Simulation summary

## TiNb$_3$C$_2$N$_2$ (I4/mmm)
MS0 results
density of electronic states g(E) within roughly 0.4 eV on either side of the Fermi level: 0.397 states/eV per atom

## intermetallic TbRuGa$_3$ (Pm$\bar{3}$m)
DFT-PBEsol results
density of electronic states g(E) within roughly 0.4 eV on either side of the Fermi level: 1.238 states/eV per atom
spin polarization ratio near the Fermi energy: -67.89 %
largest local magnetic moment (spin contribution): 5.906 μB

## zirconium zinc nitride Zr$_8$ZnN$_4$ (P$\bar{1}$), neutral Zr vacancy (site 1 of 2), 26-atom host supercell
r2SCAN+SOC results
density of electronic states g(E) within roughly 0.4 eV on either side of the Fermi level: 0.587 states/eV per atom

## ordered CdS$_{0.25}$Se$_{0.75}$ (C2/m), neutral H at an interstitial site, 32-atom host supercell
DFT-HSE06 results
density of electronic states g(E) within roughly 0.4 eV on either side of the Fermi level: 0.067 states/eV per atom